Crystal; Space group; Method; Remark; Formation energy per atom [eV atom⁻¹]
MgNi4Zr; No. 216; LAK; doubtful: it includes the strain energy of another functional's geometry; -0.3
CGeHfZr; No. 187; optB88-vdW; -; -0.9
Si4Sn; No. 12; PET-OMAD-S (machine-learned potential); -; 0.1
AsBaO6Sb; No. 149; PBEsol; -; -1.9
AlLa2N5Sc2; No. 160; HSE06; -; -1.3
HfSSe3Ti; No. 156; r2SCAN; doubtful: it includes the strain energy of another functional's geometry; -1.5
Ge2Pd3Ru3Si; No. 38; LAK; doubtful: it includes the strain energy of another functional's geometry; -0.2
BaCaCuIn; No. 160; LDA; doubtful: it includes the strain energy of another functional's geometry; -0.2
Br6CaLi2Pb; No. 146; HSE06; -; -1.7
B3CPd8; No. 89; MS0; -; 0.2
O4SiSn; No. 30; SevenNet-0+D3(BJ) (machine-learned potential); -; -2.1
Al4Ga2N3P3; No. 156; LDA; doubtful: it includes the strain energy of another functional's geometry; -0.8